Simulation summary

Ag3Cd2 in Immm, no. 71, ε = -4.5% along [001], all other strain components zero by PET-OMat-S (machine-learned potential) (remark: without LO-TO splitting) => highest phonon wavenumber at q = 0 (without LO–TO splitting) 149 cm⁻¹
SrIn2P2 in R-3m by PET-OMat-S (machine-learned potential) => bulk modulus B 50 GPa